rhombohedral Ba₃ZnO₄ [R-3c]
functional: DFT-PBEsol
static permittivity: 26

RbO2Cl [Cmcm]
functional: DFT (r2SCAN)
static permittivity: 6

tetragonal NaLiSrSiO₄ [I-4], biaxially strained by -3% in the (001) plane
functional: r²SCAN+D4
static permittivity: 8

KLiCdO2 [C2/m]
functional: DFT (r2SCAN)
static permittivity: 8